Simulation summary

Crystal, Symmetry, Functional, Remark, Magnetic moment per atom [μB per atom]
La(CN2)Cl, #11, r2SCAN+rVV10, -, 0.00
Zn8Ga16Ge7N32Po, #121, r2SCANh, -, 0.00
InP3O9, #2, hybrid DFT (HSE06), -, 0.00
Pd3Te2, #63, rev-vdW-DF2, -, 0.00
RbPO3, #14, DFT (r2SCAN), -, 0.00
NaBiS2, #166, r2SCAN+rVV10, -, 0.00
CsY3Cu2Te6, #12, hybrid DFT (HSE06), -, 0.00
LiNb8O14, Pmc21, DFT (r2SCAN), the magnetic order is undecided, 0.04
SrCaLaSbO6, #2, DFT (r2SCAN), -, 0.00
SrCa7In16O32, #215, r2SCANh, -, 0.00
Nb3Ge2, #127, DFT (r2SCAN), -, 0.00
BaCu2GeSe4, P3121, DFT (r2SCAN), -, 0.00
LaNi3B, Imma, r2SCAN+rVV10, -, 0.00
ScTa2C3, #12, DFT (r2SCAN), -, 0.00
Ba7W16O48Te, P1, r2SCAN+U, -, 0.00
ZnPtF6, R-3, r2SCAN+rVV10, -, 0.00
Mn3Sn2Ge, #191, DFT (r2SCAN), -, 1.25
Ni3Bi2Sb, #63, DFT (r2SCAN), -, 0.00
Li2CeP2, P-3m1, DFT (r2SCAN), -, 0.00
Ti8GeO3(CO3)15, #1, r2SCANh, -, 0.00
ZnAlON, #29, r2SCAN+rVV10, -, 0.00
Bi3FeO7, #20, r2SCAN+rVV10, -, 0.00
Cu3PtO6, #65, DFT (r2SCAN), -, 0.00
La2InO2, #139, DFT (PBEsol), the magnetic order is undecided, 0.00